{"formula": "GaAl2Sb3", "sg": "Immm", "xc": "HSE06", "softest optical mode frequency at q = 0 (negative if unstable) [1/cm]": 23.97}
{"formula": "AuCo2Fe2Ti", "sg": "Imm2", "case": "biaxially strained by -1% in the (001) plane", "xc": "EAM (force field)", "softest optical mode frequency at q = 0 (negative if unstable) [1/cm]": 61.18}
{"formula": "Na2GeN2", "sg": "I4/mmm", "case": "+1.5% biaxial strain in the (100) plane, other dimensions held", "xc": "r2SCAN", "softest optical mode frequency at q = 0 (negative if unstable) [1/cm]": 105.5}
{"formula": "RuRhPbO6", "sg": "P312", "case": "at 8 GPa", "xc": "r2SCAN", "softest optical mode frequency at q = 0 (negative if unstable) [1/cm]": 91.05}
{"formula": "AuIn2", "sg": "Fm-3m", "case": "+1% biaxial strain in the (110) plane, other dimensions held", "xc": "HSE06", "softest optical mode frequency at q = 0 (negative if unstable) [1/cm]": 107.2}
{"formula": "InScY2N4", "sg": "R3m", "xc": "PET-OMAD-S (machine-learned potential)", "softest optical mode frequency at q = 0 (negative if unstable) [1/cm]": 93.11}
{"formula": "CdAuCs2I", "sg": "P4/nmm", "case": "at 6 GPa", "xc": "r2SCAN", "softest optical mode frequency at q = 0 (negative if unstable) [1/cm]": 15.97}
{"formula": "AuAg3Ca2", "sg": "R-3m", "xc": "PET-OMat-S (machine-learned potential)", "softest optical mode frequency at q = 0 (negative if unstable) [1/cm]": 41.89}